DFT results

r²SCAN predicts that orthorhombic Mg2VSb3 (space group Cmcm) (remark: doubtful: a missing or small moment may come from starting with too little spin, or none) has a formation energy from the elements of 0.0 eV/atom.
PBEsol+D3(BJ) gives C7H4I2Se (space group P21/m) (remark: doubtful) a hole conductivity effective mass (directional harmonic mean) of 1.432 m0.
rev-vdW-DF2 predicts that monoclinic HfZrTiPtS8 (space group P2/m) has a median energy of optical excitations of 2.571 eV.
SevenNet-0 (machine-learned potential) predicts that Ti3Co3GeSi2 (space group P-6) (+1.5% uniaxial strain along [0001]) has an E(ε) − E(0) of 1.030 meV per atom and a uniaxial stress σ (positive in tension) of 1.701 GPa.
PBEsol predicts that MgGaAlSe2TeS (space group P1) (P1 order with 100% unlike pairs) has an average volume per atom of 26 Å^3/atom.
PBEsol predicts that monoclinic Mg2LuWO6 (space group C2/m) has a density of states N(E) averaged over approximately EF ± 0.2 eV of 0.500 states/eV per atom.
r²SCAN predicts that monoclinic Cr2TaZrC4 (space group P2/m) (same cell size and shape as Cr2TaNbC4) has a bulk elastic modulus of 288 GPa.
GW (G₀W₀@HSE06) predicts that Mg2AgAlTe4 (space group I-42m) (-1.5% biaxial strain in the (100) plane, other dimensions held) has a calculated minimum direct band gap of 3.279 eV.
In the lab, K0.5Bi0.5TiO3 (alloy, P4mm) shows an optical gap of 3.01 eV (ceramic, direct-gap Tauc plot, UV-visible Tauc plot). r²SCAN gives rhombohedral KBiTi2O6 (space group R3) a calculated bandgap of 2.9 eV.
HSEsol predicts that cubic Cr6InP (space group Pm-3) (same cell size and shape as Cr6AlP) has a bulk elastic modulus of 325 GPa.
PBEsol gives ZrNbMn2Ge2 (space group P4mm) a formation energy from the elements of -0.5 eV/atom.
LDA predicts that CaAg6Sn2 (space group P4/mmm) has a formation energy from the elements of -0.2 eV/atom.